Computed values

[ωB97M-V//ωB97X-D3(BJ)] SnF2Br2⁺ → F⁺ + SnFBr2 in the gas phase (remark: not checked against measurements): energy of dissociation at 0 K = 10.85 eV
[r2SCAN+rVV10] short-circuited SrRuO3/BaTiO3/SrRuO3 (001) capacitor with a tetragonal P4mm film and SrO-terminated electrodes, 17 cation planes thick, ending in TiO2, cubic perovskite SrRuO3 strained to fit the film, abrupt single-domain model, with Hf in place of all the outermost cations at its top interface, polarized away from the top interface, at the interface that the polarization points toward (remark: not checked against measurements): 2D density of Ti(film)···Sr(electrode) close contacts = 25.4 per nm², shortest distance from a film titanium atom to an electrode strontium atom = 3.40 angstrom, ⟨d⟩ of Ti(film)–Sr(electrode) contacts = 3.40 angstrom, 2D density of Ba(film)···Sr(electrode) close contacts = 6.4 per nm², shortest distance from a film barium atom to an electrode strontium atom = 3.97 angstrom, ⟨d⟩ of Ba(film)–Sr(electrode) contacts = 3.97 angstrom
[B2GP-PLYP-D3(BJ)//ωB97X-D3(BJ)] electron-impact dissociative attachment of NbOCl gas forming NbCl and O⁻ (remark: not checked against measurements): thermodynamic threshold energy at 0 K = 6.35 eV
[HSE06 on r2SCAN geometries] non-crystalline InGaZnO4, O atom (bonded to 2 In and 1 Ga; 2.53 Å from the defect) at an O vacancy holding two H (charge +2; as one H on metal and a hydroxyl; the missing O was bonded to 2 Ga and 1 Zn; nearest metals Ga at 1.8 Å, Ga at 1.9 Å, Zn at 2.5 Å, Zn at 3.9 Å and Ga at 3.9 Å) (remark: such values missed their lab check; a learned potential made the glass): ¹⁷O C_Q = 4.58 MHz
[HSE06 hybrid DFT] rutile TiO2 in P42/mnm, Cu on Ti's site (remark: this method missed its lab check on levels): no-phonon line energy for electron trapping by the defect in charge state -1 = 2.46 eV, reorganisation energy λ for electron capture by a centre of charge -1 = 0.85 eV, mean phonon energy Eph for capture of an electron by the -1 charge state = 80 meV, lower limit of the Huang-Rhys parameter for electron capture at q = -1 = 10.6, classical barrier for nonradiative electron capture in the -1 charge state = 0.76 eV, luminescence band maximum for radiative capture of an electron by the defect with charge -1 = 1.61 eV
[ωB97X-D3(BJ)] gaseous Mo(PhEt)⁻, doublet, anion of: (ethylbenzene)molybdenum: shortest centre–ligand Mo–C bond distance = 2.164 angstrom, longest Mo–C distance from the central atom to a ligand = 2.179 angstrom
[DFT (PBEsol)] C54 titanium disilicide in Fddd, migration of the Ta_Ti–V_Ti pair, path: the lowest for long-range travel (remark: not checked against measurements): migration barrier Em = 4.95 eV
[r2SCAN meta-GGA] trigonal ditantalum nitride in P-31m, F interstitial (F_i), energetically preferred site, F with 4 Ta and 3 N neighbors: minimum F-Ta distance = 2.04 angstrom, minimum F-N distance = 2.24 angstrom, shortest distance from F to any Ta site of the undistorted host lattice = 1.57 angstrom
[r2SCAN+rVV10] p(2×1)-O/Mo(110) (0.5 ML, threefold hollow), F atom (bonded to C; one of 3 alike) of intact adsorbed CF3COOH, surface concentration Γ = 0.89 nm⁻² (remark: at best metastable, as a reacted form is lower): F–C bond length = 1.33 angstrom, vertical distance above the highest heavy atom of the adsorbate-free surface = 2.8 angstrom
[DFT-LDA] wurtzite GaN alloyed with Zn and Si at 8.33% and 8.33% of the cation sites, respectively, unstressed single-domain crystal, disorder represented by a single Ga40Zn4Si4N48 quasirandom cell (remark: not checked against measurements): C11 = 362 GPa, C12 = 138 GPa, C13 = 102 GPa, C33 = 400 GPa, C44 = 94 GPa
[rev-vdW-DF2] *SiH2N(C(CH3)(NCH3))(CH3) dissociation to *Me-amd + *SiH2 on the Si termination of RhSi(011) (MnP-type cell with b < a < c), Me-amd: N,N'-dimethylacetamidinate: transition-state N–Si bond length for the bond being broken = 2.25 angstrom, magnitude of the imaginary frequency at the transition state in the rigid-slab approximation = 131 1/cm, net charge on the adsorbate at the saddle point (Bader partitioning) = -0.22 e, ZPE correction to the forward barrier = 0.00 eV
[r2SCAN ΔSCF on r2SCAN+rVV10 geometries] pristine p(2×2)-reconstructed Ge(100) with buckled dimers, surface Ge atom (bonded to H and 3 Ge; 0.4 Å below the adsorbate-free surface's top heavy atom) beside reacted HCl (split into Cl (on Ge) and H (on Ge)), surface concentration Γ = 0.78 nm⁻² (remark: a 3p hole stands in for the 3d one; other products may be lower): Ge 3d5/2 XPS peak position on a binding-energy scale zeroed at the adsorbate-free surface's vacuum level and calibrated with one measured line = 34.00 eV, ΔBE(Ge 3d5/2) vs. the substrate peak = 0.20 eV, Ge 3d5/2 CLS in the initial-state approximation, relative to the substrate peak = 0.03 eV, core-hole screening contribution to the Ge 3d5/2 BE shift relative to the substrate signal = 0.17 eV
[r2SCAN+rVV10] methylated amorphous SiO2 with 2.8 Si-CH3/nm² and 1.4 OH/nm² (model of SiOCH), inhibitor layer of butylamine (bound by BuNH2 + OH* → C4H10N* + H2O), cell footprint 1.45 nm² (remark: this method missed its lab check on layers' densities and losses; another form might fill its gaps; one patch of a glass that a learned potential made; the slab may have a lower form; this layer may not form): saturation packing density, limited by available sites or by a loss of over 0.6 eV in energy gain relative to the first molecule = 0.7 molecules per nm²
[transition-state theory on HSE06-D3(BJ)//r2SCAN+rVV10] amorphous Si3N4 with 4.3 NH2 and 4.3 NH per nm², reaction Mo(CO)6 → MoC6O6(NH2)* (in which the surface's Si-N bond parts, with what it took from the surface in brackets) at a full inhibitor layer of acetylacetone (enol) (bound by Hacac + NH2* → C5H7O2* + NH3; 3.4 per nm²), 1.16 nm² cell, gas at 10 Pa (remark: not checked against measurements; from a constrained structure, not a true saddle; its edge-sharing tetrahedra may be unusually reactive; one patch of a glass that a learned potential made; the slab has a lower form; with estimated vibrations): lg(k/s⁻¹) for the reaction starting from the adsorbed state, 250 °C = -30.7
[r2SCAN+rVV10] rutile TiO2 with 2 Sc for Ti and 1 O vacancy in 8 formula units, lowest arrangement found, (101) film clamped to the lattice of MoO2, space group P1, the ideal rutile cell's axes (remark: this method missed its lab check; r2SCAN+rVV10 missed a lab check of how strain shifts anatase's soft mode; undoped rutile TiO2 comes out much too soft): soft phonon frequency for polarization along a = 201 1/cm, ω_soft (E ∥ b) = 201 1/cm, frequency of the soft mode polarized along c = 259 1/cm, relative contribution of the soft mode to the lattice dielectric constant along a = 0.26, relative contribution of the soft mode to the lattice dielectric constant along b = 0.16, ratio of the soft-mode dielectric strength to the ionic permittivity along c = 0.29
[r2SCAN+rVV10] HfO2, tetragonal, S.G. P42/nmc, 6.25% of cation sites occupied by Si, epitaxially strained to the (111) plane of the polar phase at +2% biaxial strain, in its own lowest-energy orientation, single Hf30Si2O64 SQS (remark: the tetragonal cell is distorted, and is tetragonal only on average): mean qB(Si) = 3.31 e, mean qB(Hf) = 2.73 e, mean qB(O) = -1.39 e
[LAK + Boltzmann transport with a constant mean free path] m-tantalum trisulfide, r2SCAN-relaxed structure, b < a < c (remark: not checked against measurements; without dispersion, so weakly bound layers or chains may lie too far apart): transverse orbital magnetoresistance Δρ/ρ at Bλ = 100 T nm (averaged over three axes) = 2.3 %, transverse orbital magnetoresistance Δρ/ρ at Bλ = 1000 T nm (averaged over three axes) = 140 %, orbital Δρ/ρ (B ∥ I, three-axis average, Bℓ = 100 T nm) = 0.70 %, orbital Δρ/ρ (B ∥ I, three-axis average, Bℓ = 1000 T nm) = 25 %
[r2SCAN+rVV10] one Kr atom on free-standing monolayer h-BN with a four-atom hole (one N and its three neighbours) whose 6 rim atoms are replaced by O, at the top of the permeation barrier: sheet deformation energy = 0.65 eV, total m_spin = 0.00 μB
[harmonic transition-state theory on RPBE//rev-vdW-DF2] the reaction SiF3I* → SiF3* + I* on Si-terminated Mo3Si(110) (remark: the reactant is unbound in this method, so this means little): log10(k1/s⁻¹), forward step, T = 200 °C = 9.5, log10(k1/s⁻¹), forward step, T = 300 °C = 10.0, log10(k1/s⁻¹), forward step, T = 400 °C = 10.4
[DFT (PBEsol)] B2 PdCu in Pm-3m, r2SCAN structure: G/A (ballistic) across (001) = 0.905 ×10¹⁵ S/m², G/A (ballistic) across (110) = 0.801 ×10¹⁵ S/m², G/A (ballistic) across (111) = 0.841 ×10¹⁵ S/m²
[ωB97M-V//ωB97X-D3(BJ)] gas-phase dissociative ionization e⁻ + Si(NMe2)(OEt) → Si(OEt) + NMe2⁺ + 2 e⁻ (remark: not checked against measurements; a ground state's spin is unsure; the ion is taken intact, though it has a lower isomer): thermodynamic threshold energy at 0 K = 12.82 eV
[r2SCAN-D4//ωB97X-D3(BJ)] gas-phase dissociative ionization e⁻ + SH(OiPr) → SH + OiPr⁺ (rearranged) + 2 e⁻ (remark: not checked against measurements): thermodynamic threshold energy at 0 K = 8.08 eV
[HSE06 hybrid DFT] O adatom on free-standing monolayer InSe (remark: the same atoms are lower as another defect; not checked against measurements): binding energy of the free neutral atom to the sheet (positive if bound) = 2.61 eV
[HSE06 on r2SCAN geometries] amorphous indium gallium zinc oxide with an atomic ratio of In:Ga:Zn = 1:4:1, Ga atom (bonded to 4 O; 3.39 Å from the defect) at an O vacancy holding one H (charge -1; as H on metal; the missing O was bonded to 3 Ga; nearest metals Ga at 1.8 Å, Ga at 2.0 Å, Ga at 2.3 Å, In at 2.8 Å and Ga at 2.9 Å) (remark: such values missed their lab check; a learned potential made the glass; metals trap two of the electrons, and in HSE06 such forms are almost never as stable as charge +1; includes a lasting rearrangement of the glass): quadrupole interaction constant C_Q of the ⁷¹Ga nucleus = -24.3 MHz
[PBE0-D3(BJ)] gas-phase reaction BCl(NH2)2 → BCl(NH2) + NH2: r(B-N), leaving ligand, reactant geometry = 1.404 angstrom, total Mayer-Wiberg bond order to the leaving ligand = 1.23, relaxed force constant of the bond that breaks = 628 N/m, q_Bader(leaving ligand) in the reactant = -0.74 e, unrelaxed electronic dissociation energy = 557 kJ mol⁻¹
[one-shot HSE06 on r2SCAN+rVV10 orbitals and geometries] isolated slab with 6 metal-atom layers built from bulk ferroelectric Pca21 ZrO2 in the (100) orientation, polar axis c, 1×2 cell, bare, doped with 1 La for Zr and 1 interstitial H per 51 Å² cell, dopants in the middle layers (remark: not checked against measurements): dopant solution energy (H2O and hexagonal La2O3 consumed, monoclinic ZrO2 formed) = 0.567 eV per La
[r2SCAN meta-GGA] cubic copper in Fm-3m, compression ∥ [100], all other σij = 0: lateral strain in the [010] direction at 0.8% axial compression = 0.3 %, lateral strain in the [010] direction at 2% axial compression = 0.9 %, lateral strain in the [010] direction at 4% axial compression = 1.8 %, lateral strain in the [010] direction at 6% axial compression = 2.9 %, lateral strain in the [010] direction at 7% axial compression = 3.4 %, lateral strain in the [010] direction at 7.5% axial compression = 3.7 %
[r2SCAN+rVV10//rev-vdW-DF2] Ta(HCl)(NH) adsorbed on N-terminated ε-TaN(10-11) (remark: the same calculation in rev-vdW-DF2 missed its lab check; some starts fell apart, so it may be short-lived): E_form using solid Ta and HCl, NH3 and H2 gases as references = -0.91 eV
[r2SCAN with HSE06 band edges] C in Fd-3m, N on C's site (remark: such peaks were too low in GaN; this method missed its lab check on levels): Eem (radiative h⁺ capture, initial charge 0) = 2.25 eV
[r2SCAN+rVV10//rev-vdW-DF2] orthorhombic Nb5B6 in Cmmm (remark: not checked against measurements): heat of formation at 298 K from harmonic phonons = -0.868 eV per atom
[r2SCAN meta-GGA] zirconium-doped wurtzite AlN (18.8% of the cation sites) with 6.25% compensating cation vacancies, zero stress, one Al36Zr9N48 SQS supercell, best unconstrained minimum-energy path found for switching 48 f.u. (remark: not checked against measurements): energy barrier for polarization reversal = 54.1 meV per formula unit
[r2SCAN+rVV10] glassy Zr2Al2O7, reaction Al-O + H2O → Al-OH + H-O of one molecule with one Al-O bond, at a representative 1.82 Å Al–O bond, with the attacked Al coordinated by 5 O, and the leaving O by 1 Al and 2 Zr at 108° and 136° to that bond (remark: this method missed its lab check on reaction energies; a learned potential made the glass; other bonds change too; the search is unsure in glasses with a metal; the attacked bond doesn't fully break): ΔG_rxn (25 °C, each gas at 1 bar) = 1.23 eV, ΔG_rxn (400 °C, each gas at 1 bar) = 1.90 eV, ΔG_rxn (900 °C, each gas at 1 bar) = 2.76 eV